Relaxed structures from a DFT study of Sc on Si's site at the C core of the 30° Shockley partial in SiC (F-43m)

They can include metastable forms and reference structures, such as a clean host or a free molecule. Learned potentials proposed many of the starting structures, and made any amorphous part.

The defect in the dipole's cell (C288ScSi287, charge -1), relaxed in r2SCAN:
576
Lattice="16.4965 -15.1155 0.7512 15.6266 15.1155 -0.6638 0 0 12.3218" pbc="T T T"
C 9.626 7.256 -0.272
Si 20.342 5.348 -0.167
C 20.324 7.226 -0.173
Si 11.409 7.863 -0.188
Si 22.093 7.863 -0.229
C 11.43 9.758 -0.168
C 16.86 2.197 -0.05
Si 13.277 2.821 -0.084
Si 18.62 2.831 -0.077
C 13.229 4.709 -0.139
C 18.576 4.715 -0.123
Si 15.005 5.336 -0.119
C 14.99 7.223 -0.131
Si 16.768 7.849 -0.128
C 16.771 9.735 -0.104
Si 13.222 10.374 -0.108
Si 18.548 10.36 -0.124
C 18.565 12.241 -0.072
Si 16.938 0.311 0.035
C 13.269 12.264 -0.038
Si 15.067 12.898 -0.02
C 9.981 -0.376 0.127
C 15.18 -0.321 0.057
Si 11.67 0.298 0.052
C 13.504 -2.838 0.171
Si 9.993 -2.252 0.233
Si 20.633 -2.186 0.18
C 22.517 -5.324 0.316
C 24.321 -2.756 0.333
Si 8.252 -4.808 0.366
Si 24.314 -4.679 0.386
C 8.273 -2.987 0.36
C 6.464 -5.39 0.452
Si 4.703 -2.241 0.554
Si 26.148 -2.173 0.652
C 4.721 -0.364 0.674
Si 3.039 0.312 0.744
C 31.678 -0.322 0.841
Si 29.925 0.317 0.894
C 3.181 2.204 0.919
Si 4.992 2.806 0.934
C 26.301 -0.284 0.953
C 5.091 4.709 1.039
Si 26.521 2.895 1.134
C 26.544 4.766 1.167
Si 6.909 5.346 1.168
Si 8.709 7.877 1.238
C 7.381 -0.49 1.27
C 24.75 2.349 1.256
C 10.534 4.696 1.33
Si 22.995 5.39 1.286
C 22.984 7.256 1.294
Si 10.617 2.789 1.436
Si 21.273 2.847 1.402
C 15.909 4.711 1.429
C 21.237 4.73 1.365
Si 12.314 5.331 1.383
Si 17.68 5.34 1.418
C 12.309 7.227 1.366
C 17.661 7.224 1.408
Si 14.094 7.85 1.406
Si 19.434 7.851 1.379
C 14.107 9.742 1.432
C 19.433 9.73 1.399
Si 15.892 10.368 1.447
C 23.087 -0.307 1.491
C 8.957 2.056 1.53
C 14.194 2.194 1.483
C 19.519 2.206 1.467
Si 15.958 2.825 1.478
C 15.931 12.258 1.508
Si 17.718 12.893 1.496
C 12.533 -0.329 1.631
C 17.848 -0.317 1.587
Si 9.046 0.243 1.626
Si 14.284 0.31 1.591
Si 19.602 0.322 1.553
Si 24.726 0.53 1.591
C 14.393 -12.903 1.689
Si 16.176 -12.274 1.666
C 16.226 -10.383 1.725
Si 18.016 -9.757 1.733
Si 16.221 -4.719 1.738
C 16.175 -2.834 1.691
Si 12.611 -2.211 1.713
Si 17.943 -2.202 1.686
Si 12.689 -9.737 1.776
C 12.691 -7.858 1.795
C 18.03 -7.865 1.76
Si 14.465 -7.232 1.763
Si 19.82 -7.239 1.794
C 14.447 -5.349 1.753
C 19.81 -5.345 1.779
Si 10.89 -4.736 1.817
Si 21.597 -4.709 1.829
C 10.859 -2.859 1.787
C 21.556 -2.819 1.765
Si 7.363 -2.296 1.844
Si 23.333 -2.157 1.785
C 23.405 -7.856 1.929
Si 9.136 -7.245 1.895
C 9.125 -5.378 1.908
C 25.22 -5.323 1.964
Si 5.579 -4.764 2.01
C 5.595 -2.897 2.04
Si 27.026 -4.725 2.111
Si 5.801 0.269 2.107
C 27.065 -2.831 2.187
Si 28.882 -2.216 2.261
C 2.179 -0.33 2.277
Si 0.435 0.314 2.326
C 29.026 -0.322 2.413
Si 27.294 0.324 2.502
C 6.007 2.151 2.458
C 27.373 2.225 2.644
Si 25.66 5.387 2.729
Si 7.874 2.72 2.824
Si 23.889 2.949 2.824
C 7.821 4.655 2.758
C 23.876 4.801 2.814
Si 9.612 5.312 2.836
C 9.609 7.227 2.807
C 22.164 2.226 2.941
C 13.23 4.708 2.944
Si 20.345 5.351 2.913
C 14.992 7.225 2.95
C 20.326 7.23 2.908
Si 11.403 7.851 2.891
Si 22.096 7.868 2.852
C 11.42 9.751 2.913
Si 22.224 0.334 3.042
C 11.544 2.181 3.012
C 16.864 2.198 3.03
Si 13.296 2.818 3.015
Si 18.623 2.833 3.003
C 18.578 4.716 2.957
Si 15.007 5.336 2.962
Si 16.771 7.852 2.953
C 16.779 9.741 2.976
Si 13.215 10.37 2.974
Si 18.561 10.368 2.956
C 13.257 12.263 3.045
C 18.602 12.258 3.006
C 15.198 -0.322 3.136
C 20.487 -0.308 3.121
Si 16.949 0.312 3.114
Si 15.055 12.896 3.062
C 17.039 -12.905 3.201
Si 13.524 -12.266 3.249
Si 18.832 -12.277 3.211
Si 15.274 -2.206 3.22
Si 11.603 0.298 3.156
C 13.564 -10.377 3.3
C 18.899 -10.384 3.276
Si 20.703 -9.767 3.323
Si 15.344 -9.75 3.275
C 15.353 -7.862 3.298
C 20.718 -7.864 3.349
Si 11.803 -7.236 3.348
Si 17.135 -7.235 3.297
C 11.788 -5.361 3.343
C 17.12 -5.347 3.286
Si 13.553 -4.724 3.295
Si 18.902 -4.719 3.302
C 13.515 -2.843 3.251
C 18.855 -2.831 3.25
Si 9.957 -2.235 3.333
Si 20.629 -2.192 3.266
C 9.82 -0.381 3.257
C 10.032 -7.865 3.408
Si 22.513 -7.228 3.433
C 22.517 -5.319 3.401
C 24.33 -2.746 3.41
C 6.458 -5.376 3.535
Si 8.219 -4.734 3.454
Si 24.316 -4.676 3.466
C 8.184 -2.821 3.457
Si 4.771 -2.241 3.622
Si 26.177 -2.185 3.729
C 4.949 -0.348 3.713
Si 3.147 0.303 3.8
C 31.648 -0.325 3.927
C 26.417 -0.317 4.045
Si 29.901 0.317 3.985
Si 24.772 0.529 3.956
C 3.261 2.198 3.972
Si 5.084 2.81 4.019
C 5.105 4.708 4.116
Si 26.533 2.903 4.219
C 26.548 4.771 4.248
C 24.778 2.343 4.341
Si 6.911 5.312 4.256
Si 8.708 7.869 4.318
C 10.523 4.689 4.416
C 21.236 4.73 4.445
Si 22.993 5.392 4.373
C 12.304 7.221 4.446
C 22.984 7.257 4.375
C 8.767 2.119 4.468
C 19.516 2.207 4.548
Si 10.572 2.789 4.491
Si 21.269 2.848 4.485
C 15.911 4.711 4.511
Si 12.314 5.325 4.465
Si 17.681 5.34 4.498
C 17.66 7.223 4.489
Si 14.092 7.848 4.486
Si 19.434 7.85 4.46
C 14.106 9.739 4.51
C 19.43 9.728 4.483
Si 15.893 10.368 4.525
C 23.196 -0.271 4.597
Si 19.591 0.322 4.643
C 14.208 2.193 4.57
Si 15.966 2.825 4.563
C 15.934 12.258 4.581
Si 17.722 12.896 4.565
Si 16.168 -12.271 4.749
C 12.547 -0.335 4.686
C 17.841 -0.318 4.672
Si 14.294 0.307 4.657
C 14.384 -12.903 4.772
C 16.223 -10.38 4.806
Si 18.013 -9.751 4.815
C 18.028 -7.859 4.841
Si 14.465 -7.231 4.844
C 14.447 -5.348 4.836
Si 16.22 -4.719 4.82
C 16.174 -2.835 4.774
C 21.572 -2.804 4.845
Si 12.616 -2.217 4.784
Si 17.941 -2.202 4.768
Si 8.943 0.254 4.844
Si 12.692 -9.734 4.857
C 12.692 -7.856 4.878
Si 19.82 -7.236 4.875
C 19.813 -5.34 4.86
Si 10.893 -4.744 4.889
Si 21.602 -4.7 4.91
C 10.866 -2.872 4.851
Si 23.362 -2.139 4.873
C 23.415 -7.886 4.994
Si 9.136 -7.249 4.958
C 9.128 -5.385 4.956
C 25.217 -5.33 5.044
Si 5.575 -4.768 5.101
C 5.579 -2.902 5.15
Si 7.34 -2.296 5.106
Si 27.022 -4.729 5.196
C 27.058 -2.835 5.28
Si 28.874 -2.212 5.349
C 2.197 -0.324 5.315
Si 0.446 0.315 5.377
Si 5.724 0.292 5.365
C 28.999 -0.317 5.516
Si 27.246 0.336 5.602
C 5.956 2.179 5.586
C 7.343 -0.492 5.689
C 27.37 2.23 5.729
C 7.807 4.672 5.847
Si 25.655 5.389 5.81
Si 7.804 2.755 5.896
Si 23.895 2.908 5.893
C 23.88 4.779 5.89
Si 9.606 5.316 5.925
C 9.608 7.228 5.888
Si 22.093 7.861 5.932
C 22.161 2.227 6.017
C 13.228 4.708 6.024
C 18.577 4.715 6.039
Si 15.006 5.335 6.042
Si 20.343 5.348 5.995
C 14.989 7.223 6.03
C 20.324 7.226 5.989
Si 11.403 7.849 5.973
Si 16.768 7.85 6.033
C 11.422 9.747 5.992
Si 18.549 10.362 6.037
Si 22.258 0.345 6.104
C 11.511 2.181 6.066
C 16.866 2.197 6.114
Si 13.282 2.821 6.082
Si 18.624 2.832 6.085
C 16.772 9.736 6.057
Si 13.218 10.368 6.053
C 18.568 12.246 6.087
C 13.265 12.26 6.122
Si 15.064 12.896 6.139
C 15.185 -0.322 6.221
C 20.504 -0.3 6.184
Si 11.674 0.297 6.218
Si 16.942 0.311 6.198
C 17.056 -12.905 6.265
Si 13.518 -12.266 6.331
Si 18.859 -12.276 6.272
C 18.903 -10.384 6.347
C 13.507 -2.841 6.334
C 18.858 -2.828 6.328
Si 15.27 -2.206 6.303
Si 20.632 -2.184 6.341
C 9.981 -0.368 6.297
C 13.563 -10.377 6.381
Si 20.705 -9.769 6.403
Si 15.342 -9.748 6.356
C 15.353 -7.861 6.379
C 20.719 -7.868 6.426
Si 11.799 -7.234 6.43
Si 17.134 -7.233 6.377
C 11.781 -5.358 6.426
C 17.121 -5.345 6.366
Si 13.55 -4.723 6.377
Si 18.902 -4.717 6.382
Si 9.994 -2.256 6.4
C 10.024 -7.854 6.49
Si 22.516 -7.244 6.507
C 22.517 -5.331 6.476
Si 8.255 -4.815 6.529
Si 24.313 -4.683 6.547
C 8.276 -2.996 6.526
C 24.32 -2.759 6.494
C 6.465 -5.393 6.614
Si 4.707 -2.233 6.707
Si 26.147 -2.175 6.813
C 4.732 -0.338 6.814
Si 3.044 0.319 6.897
C 31.675 -0.323 6.997
C 26.3 -0.286 7.114
Si 29.923 0.316 7.052
C 3.225 2.211 7.058
Si 5.054 2.819 7.121
C 5.094 4.715 7.206
Si 26.52 2.895 7.295
C 26.543 4.766 7.328
C 7.368 -0.502 7.428
C 24.749 2.349 7.417
Si 6.904 5.317 7.351
Si 22.995 5.39 7.447
Si 8.706 7.87 7.402
C 8.78 2.147 7.489
C 10.527 4.7 7.494
C 21.238 4.73 7.526
Si 12.314 5.33 7.547
C 12.305 7.224 7.527
C 22.984 7.256 7.456
Si 19.434 7.851 7.539
C 14.194 2.193 7.642
C 19.521 2.207 7.63
Si 10.567 2.805 7.563
Si 15.959 2.824 7.64
Si 21.274 2.847 7.563
C 15.909 4.71 7.59
Si 17.68 5.34 7.579
C 17.66 7.223 7.568
Si 14.092 7.849 7.567
C 14.105 9.74 7.593
C 19.431 9.73 7.559
Si 15.891 10.368 7.607
C 17.85 -0.318 7.749
C 23.087 -0.308 7.652
Si 9.003 0.272 7.75
Si 19.603 0.322 7.715
C 15.93 12.257 7.667
Si 17.716 12.893 7.653
C 14.389 -12.903 7.844
Si 16.17 -12.272 7.818
Si 17.944 -2.203 7.847
C 12.534 -0.33 7.792
Si 14.286 0.308 7.752
Si 24.726 0.53 7.752
C 16.224 -10.381 7.882
Si 18.013 -9.752 7.891
Si 12.689 -9.738 7.937
C 18.028 -7.861 7.918
Si 14.465 -7.232 7.924
C 14.448 -5.349 7.915
C 19.809 -5.343 7.938
Si 16.221 -4.72 7.9
C 10.862 -2.862 7.947
C 16.176 -2.835 7.853
C 21.555 -2.818 7.923
Si 12.613 -2.212 7.874
Si 23.333 -2.157 7.945
C 12.691 -7.859 7.957
Si 19.818 -7.237 7.954
Si 10.891 -4.739 7.979
Si 21.596 -4.707 7.986
Si 7.359 -2.301 8.006
C 23.412 -7.882 8.075
Si 9.136 -7.246 8.058
C 9.126 -5.38 8.072
C 25.218 -5.33 8.124
Si 5.577 -4.763 8.168
C 5.589 -2.895 8.196
Si 27.024 -4.729 8.273
C 27.064 -2.834 8.348
Si 5.789 0.277 8.275
Si 28.882 -2.217 8.422
C 2.176 -0.329 8.426
Si 0.432 0.315 8.478
C 29.026 -0.323 8.573
Si 27.294 0.324 8.662
C 5.971 2.152 8.65
C 27.373 2.225 8.804
C 7.809 4.668 8.924
Si 25.661 5.387 8.891
Si 7.823 2.738 8.972
Si 23.89 2.949 8.986
C 23.877 4.801 8.976
Si 9.603 5.316 9.008
C 9.607 7.23 8.97
Si 22.096 7.87 9.012
C 11.505 2.185 9.138
C 22.165 2.226 9.103
C 13.226 4.707 9.103
C 18.578 4.716 9.118
Si 15.004 5.334 9.123
Si 20.344 5.351 9.074
C 14.99 7.223 9.11
C 20.326 7.231 9.068
Si 11.402 7.852 9.055
Si 16.769 7.851 9.113
C 16.777 9.739 9.136
C 11.42 9.751 9.074
Si 13.215 10.37 9.135
Si 18.557 10.366 9.117
Si 22.224 0.334 9.203
C 16.863 2.198 9.191
Si 13.274 2.817 9.159
Si 18.623 2.832 9.164
C 13.257 12.263 9.206
C 18.594 12.253 9.165
Si 15.055 12.896 9.223
C 17.03 -12.904 9.342
Si 18.82 -12.271 9.344
C 15.198 -0.322 9.296
C 20.488 -0.308 9.282
Si 11.589 0.303 9.304
Si 16.948 0.312 9.276
Si 13.523 -12.267 9.408
C 18.894 -10.378 9.427
Si 15.344 -9.75 9.435
C 17.121 -5.347 9.448
C 13.515 -2.843 9.412
C 18.855 -2.831 9.411
Si 15.274 -2.206 9.382
Si 20.629 -2.192 9.426
C 9.803 -0.361 9.383
C 13.564 -10.377 9.46
Si 20.697 -9.76 9.488
C 15.353 -7.862 9.459
C 20.716 -7.859 9.505
Si 11.803 -7.236 9.51
Si 17.135 -7.235 9.458
C 11.789 -5.361 9.504
Si 13.554 -4.724 9.457
Si 18.902 -4.719 9.463
Si 9.949 -2.225 9.479
C 10.032 -7.866 9.57
Si 22.512 -7.226 9.583
C 22.517 -5.317 9.551
Si 8.218 -4.73 9.617
Si 24.316 -4.675 9.626
C 8.18 -2.815 9.618
C 24.33 -2.746 9.57
C 6.456 -5.373 9.695
Si 4.76 -2.247 9.779
Si 26.178 -2.185 9.89
C 4.923 -0.366 9.861
Si 3.127 0.308 9.952
C 31.649 -0.324 10.086
Si 29.902 0.317 10.145
Si 24.773 0.528 10.117
C 3.189 2.203 10.098
C 26.418 -0.316 10.206
Si 5 2.802 10.169
C 5.092 4.714 10.272
Si 26.535 2.902 10.381
C 26.55 4.771 10.41
Si 6.908 5.341 10.426
C 8.81 2.095 10.502
C 24.78 2.343 10.502
Si 22.993 5.393 10.534
C 22.983 7.258 10.536
Si 8.705 7.877 10.482
Si 10.542 2.792 10.64
Si 21.269 2.848 10.646
C 10.523 4.697 10.574
C 21.236 4.731 10.606
Si 12.309 5.327 10.626
C 12.307 7.224 10.607
C 17.66 7.223 10.649
Si 14.092 7.849 10.647
Si 19.433 7.85 10.621
C 19.43 9.729 10.643
C 14.193 2.194 10.719
C 19.515 2.207 10.709
Si 15.957 2.825 10.718
C 15.909 4.71 10.67
Si 17.68 5.339 10.659
C 14.107 9.741 10.671
Si 15.893 10.368 10.686
C 15.933 12.258 10.742
Si 17.722 12.895 10.727
C 12.539 -0.331 10.837
C 17.84 -0.318 10.833
C 23.197 -0.27 10.758
Si 14.286 0.308 10.813
Si 19.59 0.321 10.804
C 14.384 -12.903 10.929
Si 16.168 -12.272 10.903
C 16.174 -2.835 10.936
Si 12.612 -2.213 10.94
Si 17.941 -2.203 10.93
C 16.223 -10.381 10.965
Si 18.013 -9.753 10.973
Si 12.693 -9.735 11.019
C 12.692 -7.856 11.039
C 18.029 -7.86 11.001
Si 14.466 -7.231 11.006
Si 19.821 -7.235 11.036
C 14.448 -5.348 10.998
C 19.814 -5.339 11.02
Si 10.891 -4.739 11.046
Si 16.221 -4.72 10.982
C 10.861 -2.865 11.001
C 21.573 -2.805 11.004
Si 23.363 -2.138 11.034
Si 8.943 0.276 10.989
C 23.403 -7.856 11.137
Si 9.136 -7.247 11.118
C 9.126 -5.382 11.117
Si 21.604 -4.7 11.068
C 25.218 -5.322 11.204
Si 5.575 -4.763 11.261
C 5.576 -2.897 11.31
Si 7.335 -2.274 11.268
Si 27.024 -4.725 11.358
C 27.06 -2.831 11.441
Si 28.876 -2.21 11.511
C 2.194 -0.325 11.477
Si 0.444 0.314 11.54
Si 5.658 0.283 11.516
C 29.002 -0.315 11.677
C 5.676 2.109 11.69
Si 27.248 0.337 11.763
C 7.324 -0.454 11.855
C 27.373 2.23 11.891
C 7.81 4.845 11.982
Si 25.656 5.389 11.971
Si 23.895 2.908 12.054
C 23.88 4.78 12.05
Si 9.595 5.34 12.077
C 11.515 2.18 12.221
C 22.161 2.227 12.178
Sc 7.697 2.69 12.186
C 20.504 -0.302 12.345
Si 22.258 0.345 12.266
C 17.043 -12.906 12.428
Si 18.839 -12.282 12.429
Si 13.523 -12.267 12.493
C 13.565 -10.377 12.542
C 18.899 -10.387 12.508
Si 15.345 -9.751 12.518
C 15.355 -7.862 12.54
Si 17.137 -7.235 12.539
C 17.123 -5.347 12.528
Si 13.548 -4.721 12.537
Si 18.904 -4.718 12.544
C 18.858 -2.829 12.49
Si 15.267 -2.205 12.462
Si 20.702 -9.77 12.558
C 20.719 -7.866 12.588
Si 11.799 -7.232 12.59
C 11.779 -5.354 12.585
C 10.024 -7.853 12.65
Si 22.515 -7.235 12.665
